formula, space group, case, theory, remark, E_vac − E_F [eV]
RuFeIr3, -, "film, in (001) orientation,, about 10 Å thick (on the ordered crystal's own axes), with Co for the outermost Ir", vdW-DF-C09, -, 4.76
(110) MgZrNi2Bi2 surface, I-42d, 6.6 Å film, r2SCAN+rVV10, -, 4.03
(110) Ti5Pt4Pd surface, P4/mmm, 5.9 Å film, DFT-PBEsol, -, 4.30
HfNi3Ge2, P63/mmc, "(10-10) surface, 7.0 Å film", GAM, -, 4.43
(100) Ti2Ir surface, I4/mmm, 4.6 Å film, DFT (LDA), -, 3.59
(110) Ti5Ru3 surface, P4/mmm, 6.5 Å film, r2SCAN+SOC, -, 4.38
(101) CaScAu4 surface, P4/mmm, 13.3 Å film, WC, -, 4.06
(11-20) CoNiCu2 surface, R3m, 7.4 Å film, SOGGA, -, 4.40
(010) ScPd6Ga2 surface, C2/m, 9.0 Å film, rev-vdW-DF2, -, 4.57
TaSnS4, C2/m, "2D sheet, 5 layers", rev-vdW-DF2, doubtful, 5.99
(10-10) Ta2C surface, P-31m, 7.8 Å film, DFT-PBEsol, -, 3.60
(10-10) Al5Si surface, P-62m, 4.2 Å film, HSE12s, -, 4.15
V8Sn, -, "film, in (101) orientation,, about 12 Å thick ({310} on the underlying cubic axes), with Ge for the outermost Sn", DFT-r2SCAN, -, 3.62
(100) La2Pd4P3 surface, I-4m2, 6.2 Å film, DFT-r2SCAN, -, 3.94
Y2CuGa, -, "(110) film, about 7 Å thick, with Al for the outermost Ga", DFT-HSE06, -, 3.76
(101) Ta5Rh4Pd surface, P4/mmm, 8.4 Å film, vdW-DF-C09, -, 3.98